compound & functional & remark & segregation energy from its most stable site in bulk Cu (negative if bound) [eV] \\
\hline
Zr diffusion along the Σ13 (320)[001] symmetric tilt grain boundary in fcc Cu & r²SCAN & this method missed its lab check & -1.29 \\